First-principles data

Formula, Space group, Case, Theory, Remark, ¹³C isotropic hyperfine parameter a_iso [MHz], Dipolar ¹³C hyperfine coupling constant T (A∥ = a_iso + 2T) [MHz], Local spin population from Voronoi analysis [electrons]
3C-carborundum, #216, "Si_{i} defect, 3C polytype, charge +2, spin 1, about C3v symmetry, nucleus: C with 4 Si at 1.87 to 1.91 Å, 4.74 Å from the atom with the most spin, mean of 6 alike", DD-PBE0 on HSE06 geometries, the ground state is unsure; the cell is far too small for this state, 9.14, 0.05, 0.005
diamond (carbon), -, "Be_{C}–Be_{C} center, charge +1, spin 1/2, about Cs symmetry, nucleus: C with 4 C at 1.54 Å, 2.45 Å from the atom with the most spin, mean of 2 alike", PBEsol on HSE06 geometries, -, 10.6, 3.82, 0.026